Simulation summary

| crystal | case | theory | a-axis length [Å] | cell length c [Å] | average bond length at the dopant site (4 nearest neighbors) [Å] | per-atom volume change ΔV/V0 [%] |
|---|---|---|---|---|---|---|
| chalcopyrite CdGeAs₂ | Mg_Ge, doped with 25% magnesium | r2SCAN | 5.965 | 11.59 | 2.575 | 2.064 |